[r2SCAN+D3(BJ)] CdI3Na (space group C2/m): θD^el = 111.4 K
[DFT (PBEsol)] Cl4MgTl2 (space group C2/m): θD^el = 158.5 K
[DFT (PBEsol)] CaPbTe2 (space group P4/mmm): θD^el = 201.7 K
[PET-OMat-S (machine-learned potential)] Ge5Si (space group P21): θD^el = 343.8 K
[HSE06 hybrid DFT] Ga2MgTi (space group P4/mmm): θD^el = 463.3 K
[DFT (PBEsol)] CaCd2ZnTe4 (space group I-4): θD^el = 137.6 K
[EAM (force field)] Cu2Ta (space group I4/mmm): θD^el = 258.5 K
[DFT (PBEsol)] Cu2Sr (space group P6/mmm): θD^el = 251.8 K
[DFT (PBEsol)] VCu2 (space group P6/mmm): θD^el = 477.2 K
[DFT (PBEsol)] PtSe (space group P42/mmc): θD^el = 179.0 K
[PET-OMat-S (machine-learned potential)] BaMnOS (space group P21/m): θD^el = 296.8 K
[PET-OMAD-S (machine-learned potential)] Cl4I2In2KY (space group P1): θD^el = 103.1 K
[DFT (PBEsol)] MoTa5 (space group C2/m): θD^el = 271.9 K
[DFT (PBEsol)] N3Ta2V (space group Ima2): θD^el = 589.7 K
[r2SCAN meta-GGA] Pd3Sr2 (space group Immm): θD^el = 220.4 K
[DFT (PBEsol)] As2Cs3Cu3 (space group R-3m): θD^el = 134.1 K
[PET-OMAD-S (machine-learned potential)] SbSe3Te2 (space group Pm): θD^el = 155.0 K
[DFT (PBEsol)] LaPSY (space group R3m): θD^el = 369.4 K
[DFT (PBEsol)] BaPd2Sb (space group R-3m): θD^el = 201.2 K
[DFT (PBEsol)] KScIn2Br6 (space group R3): θD^el = 93.03 K
[DFT (PBEsol)] MgNbNiZn (space group F-43m): θD^el = 386.0 K
[DFT (PBEsol)] K2Li2O4Pt (space group C2/m): θD^el = 395.2 K
[DFT (PBEsol)] Co3Fe2Mn (space group P2/m): θD^el = 624.4 K
[DFT (PBEsol)] ordered ZnSe0.4Te0.6 (space group R3m): θD^el = 239.6 K
[DFT (PBEsol)] As3CuPb2 (space group Cc): θD^el = 179.5 K
[DFT (PBEsol)] AsBaPd (space group P-6m2), in the LiBaAs lattice: θD^el = 210.9 K
[DFT (PBEsol)] BCaO3 (space group P1): θD^el = 514.3 K
[DFT (PBEsol)] AsBi2Mg2P (space group C2): θD^el = 173.4 K
[DFT (PBEsol)] Li2SrSnTe4 (space group I-42m): θD^el = 167.9 K
[DFT (PBEsol)] Ga2N3Sc (space group Imm2): θD^el = 507.8 K
[MACE-MPA-0 (machine-learned potential)] MnPbSc (space group P63/mmc): θD^el = 256.9 K
[DFT (PBEsol)] TaWMoRh (space group P4mm): θD^el = 331.3 K